Task: estimate the LAK result for LiCu2VS4 (P-42m) (remark: doubtful: the cell and its end members may not have kept one structure).
Answer: energy of mixing from Cu3VS4 and Li3VS4 in the P-43m structure -5.923 meV/atom